Calculations on SrV2O6 in C2/m with PBEsol yield a mean distance d_avg of the 6 nearest atoms from the Sr site of 2.461 Å.
With r2SCAN, we obtain for Sr4Sn2TeSe5 in C2/m a mean distance d_avg of the 6 nearest atoms from the Sr site of 3.174 Å.
With PBEsol, we obtain for Ba2SrSnSe3S in Pm a mean distance d_avg of the 6 nearest atoms from the Sr site of 3.082 Å.
Calculations on CsRbThSrS4 in P2/m with HSE06 yield a mean distance d_avg of the 6 nearest atoms from the Sr site of 3.015 Å.
With r2SCAN, we obtain for SrPb2Br5Cl in Cm a mean distance d_avg of the 6 nearest atoms from the Sr site of 3.036 Å.
Calculations on Ba2SrMgZn2Se6 in C2/m with r2SCAN yield a mean distance d_avg of the 6 nearest atoms from the Sr site of 3.097 Å.
With PBEsol, we obtain for SrSn5Te6 in C2/m a mean distance d_avg of the 6 nearest atoms from the Sr site of 3.251 Å.
Calculations on Sr6Se3TeS2 in C2/m with HSE06 yield a mean distance d_avg of the 6 nearest atoms from the Sr site of 3.137 Å.
Calculations on NaAuSrSe2 in P2/c with r2SCAN yield a mean distance d_avg of the 6 nearest atoms from the Sr site of 3.155 Å.